When As1 F5 [#87] is calculated with HSE06, the calculated least direct gap is 6.95 eV and the calculated band gap with spin-orbit coupling is 6.72 eV.
When Au2 Ni4 Si7 [#12] is calculated with r2SCAN, the nearest neighbours (Ni–Si) is 2.25 Å and the nearest neighbours (Au–Si) is 2.53 Å.
We ran r2SCAN+rVV10 shifted to the HSE06 gap on Mg5GeBr12 [C2/m] and found that its refractive index at 589 nm (perpendicular to the ab plane) is 1.97, its refractive index at 589 nm (along a) is 2.02 and its refractive index at 589 nm (along b) is 2.02.
When Ca1 O5 Sn2 [#63] is calculated with r2SCAN, the nearest neighbours (Sn–O) is 2.00 Å and the nearest neighbours (Ca–O) is 2.18 Å.
When Ir2 Sc1 Si4 [#62] is calculated with r2SCAN, the plasma frequency is 3.22 eV, the rms Fermi velocity is 5.44 ×10⁵ m/s, the resistivity times mean free path is 27.0 ×10⁻¹⁶ Ω m², the lowest plasma frequency is 1.77 eV, the highest plasma frequency is 4.67 eV and the resistivity times mean free path along best axis is 13.2 ×10⁻¹⁶ Ω m².
When Cl5 K1 Th1 [#15] is calculated with r2SCAN+rVV10, the electron density of states mass is 18 m_e, the effective density of conduction states at 300 K is 1.9e+21 per cm³, the distance to the next conduction band is 0.00 eV, the hole mass is 10 m_e, the hole density of states mass is 14 m_e and the effective density of valence states at 300 K is 1.3e+21 per cm³.
We ran r2SCAN+rVV10 on Cl6 Pu2 Tl1 [#162] and found that its volume is 32.9 Å³/atom.
We ran r2SCAN on Y2RuIrAl [Imm2] and found that its volume is 20.1 Å³/atom.
When Cr1 N4 Zn3 [#31] is calculated with r2SCAN, the bulk modulus is 169 GPa.
We ran r2SCAN+U+rVV10 on Rb2KCrBr6 [P21/c] and found that its quadrupole coupling size (K) is 0.425 MHz, its highest NQR line (K) is 0.234 MHz, its field gradient Vzz (Cr) is 0.30 ×10²¹ V/m², its field gradient's asymmetry (Cr) is 0.49, its quadrupole coupling size (Cr) is 1.07 MHz and its highest NQR line (Cr) is 0.557 MHz.
When Ga1 Mg1 Rh2 Sc4 [#166] is calculated with r2SCAN, the mean Bader charge (Sc) is 1.46 e, the mean Bader charge (Mg) is 1.30 e, the mean Bader charge (Rh) is -2.91 e and the mean Bader charge (Ga) is -1.32 e.
We ran HSE06 on V2AtCl5 [Pm] and found that its calculated least direct gap is 2.06 eV.
We ran r2SCAN on Ce1 Ge2 Ni2 Th1 [#164] and found that its magnetic moment is 0.00 μB/atom.
We ran r2SCAN on Al4 Ba2 Ga3 In1 [#115] and found that its mean interband ε2 from 800 to 2500 nm is 26.
We ran r2SCAN shifted to the HSE06 gap on Li8 O6 Re1 [#148] and found that its refractive index at 589 nm (across c) is 1.86 and its refractive index at 589 nm (along c) is 1.89.
When C<sub>8</sub>H<sub>7</sub>N<sub>3</sub> [#14] is calculated with r2SCAN+rVV10, the nearest neighbours (H–N) is 1.02 Å, the nearest neighbours (C–H) is 1.08 Å, the nearest neighbours (C–N) is 1.29 Å and the nearest neighbours (C–C) is 1.38 Å.
We ran HSE06 on Fr1 Mn2 O4 [#2] and found that its calculated band gap is 1.67 eV.
We ran r2SCAN+U on Ca1 F9 Ni2 Tl3 [#164] and found that its volume is 14.8 Å³/atom.
We ran r2SCAN on Al5 Au3 Ba2 [#72] and found that its plasma frequency is 3.66 eV, its rms Fermi velocity is 4.86 ×10⁵ m/s, its resistivity times mean free path is 19.4 ×10⁻¹⁶ Ω m², its lowest plasma frequency is 3.21 eV, its highest plasma frequency is 3.95 eV and its resistivity times mean free path along best axis is 16.8 ×10⁻¹⁶ Ω m².
When C<sub>4</sub>H<sub>7</sub>CdIN<sub>2</sub>OS<sub>2</sub> [#14] is calculated with r2SCAN+rVV10, the elastic constant (C11) is 22.1 GPa, the elastic constant (C12) is 11.1 GPa, the elastic constant (C13) is 9.1 GPa, the elastic constant (C22) is 26.8 GPa, the elastic constant (C23) is 9.6 GPa and the elastic constant (C33) is 21.4 GPa.
We ran r2SCAN on Sc2WRh9 [P4/mmm] and found that its unscreened plasma energy of free electrons is 4.88 eV, its least unscreened plasma energy over polarisations is 4.53 eV, its lowest plasmon is 9.75 eV, its plasmonic quality −ε1/ε2 at 633 nm is 0.24, its sunlight absorbed by an opaque piece is 33 % and its daylight through a 10 nm film is 14 %.
When Na2PdH2 [I4/mmm] is calculated with r2SCAN, the quadrupole coupling size (Pd) is 324 MHz, the highest NQR line (Pd) is 97.2 MHz, the field gradient Vzz (H) is 0.86 ×10²¹ V/m², the field gradient's asymmetry (H) is 0.00, the quadrupole coupling size (H) is 0.060 MHz and the highest NQR line (H) is 0.045 MHz.
When Au1 La1 S1 [#166] is calculated with r2SCAN+rVV10, the states at Fermi level with spin-orbit coupling is 0.34 per eV per atom.
When Hf1 N2 Sc1 [#123] is calculated with r2SCAN, the states at the Fermi level is 0.21 per eV per atom.